Y2CoNi9 (space group Immm) by r2SCAN -> largest local moment 1.89 Bohr magnetons, volume magnetization μ0M 0.36 T, absolute value of the spin polarization at EF 51 %, energy by which FM order is favored over the best competing order 185.4 meV per magnetic atom
Zr3Fe3BeSi2 (space group P-62m) by r2SCAN (remark: the magnetic order is undecided) -> largest local moment 2.65 Bohr magnetons, volume magnetization μ0M 0.55 T, absolute value of the spin polarization at EF 19 %